Computed values

MACE-MPA-0+D3(BJ) (machine-learned potential) run on monoclinic MgZn₂O₃ (space group Cm), neutral Mg(Zn) (site 3 of 4), 36-atom cell, from the pure elements finished: formation enthalpy = -2.54 eV
HSE06@PBE run on WSeTe (space group P63mc), sheet, 1 layer finished: calculated energy gap = 1.93 eV
LDA run on bct C (space group I4/mmm), neutral V(C), 32-atom cell (remark: doubtful: the moment doesn't fit the electron count, so bands are partly filled on this k-mesh) finished: net spin magnetic moment per cell = 0.550 μB, largest atomic spin magnetic moment = 0.069 μB
PBEsol+U run on corundum V2O3 (space group R-3c), (0001) surface, 9.5 Å film (remark: doubtful: the run may have ended in a false, metastable or unconverged electronic or spin state) finished: net spin moment = 0.60 μB/atom
r2SCAN run on monoclinic SnSi₅C₆ (space group Cm) finished: calculated width of the largest electronic gap close to E_F = 1.224 eV, calculated occupied-unoccupied gap = 1.224 eV
GFN1-xTB (tight binding) run on monoclinic Si₁₃C₃ (space group Pm) finished: mean density of states in a window of roughly ±0.4 eV centred on E_F = 0.099 states/eV per atom
r2SCAN run on monoclinic TiMoPt₂Ni₂ (space group Cm), (010) slab, 6.8 Å film finished: WF = 4.49 eV
PBEsol run on triclinic Cs₂Na₂SiO₄ (space group P1̄) (remark: doubtful) finished: hole effective mass m_h* harmonically averaged over directions = 6.914 m_e
r2SCAN run on trigonal CdZnO₂ (space group P3m1), neutral V(Cd), 36-atom cell finished: net spin magnetic moment per cell = 2 μB, largest atomic spin magnetic moment = 0.346 μB
PBEsol run on CdTiCl₆, Nb(Ti) in a sheet, 1 in 4 finished: a-axis length = 6.481 Å, geometric thickness (center to center of the outermost atoms) = 2.828 Å, average distance from the dopant site to its 6 nearest neighbors = 2.390 Å, relative change in area per atom = 1.564 %
rVV10 run on monoclinic Ge₂Sb₄SeTe₇ (space group Cm), freestanding sheet, 1 layer finished: cleavage energy E_cl = 0.45 J m⁻²
PET-OMat-S (machine-learned potential) run on monoclinic Ta₂W₄CN₅ (space group Cm) finished: compression modulus = 357 GPa
PET-OMat-S (machine-learned potential) run on rhombohedral BiIn₂GaO₆ (space group R3), neutral Bi(In) (site 1 of 2), 30-atom cell, from the pure elements finished: formation enthalpy = 1.13 eV
HSE03 run on beta-Si3N4 (space group P63/m), Sb substituting for Si, 1 in 12 finished: calculated width of the largest electronic gap close to E_F = 2.684 eV, calculated occupied-unoccupied gap = 0.000 eV; vs observed: undoped Si3N4 (amorphous): band gap = 5.0 eV (298 K)
PBEsol run on rhombohedral ScAlO₃ (space group R3c), (112̄0) slab, 7.6 Å film finished: CBM depth below vacuum = 2.88 eV
PBE run on trigonal TaWAl₁₀ (space group P312), neutral V(Al) (site 1 of 5), 36-atom cell (remark: doubtful) finished: mean density of states in a window of roughly ±0.4 eV centred on E_F = 0.401 states/eV per atom